Computed values

formula; space group; case; functional; displacement of P from the ideal lattice site [angstrom]
cubic Cu; Fm-3m, no. 225; H-P pair (interstitial H and P on Cu's site), supercell of 108 sites, d_pair = 2.39 Å, no host neighbors in common, CN(H–Cu) = 5; DFT-r2SCAN; 0.32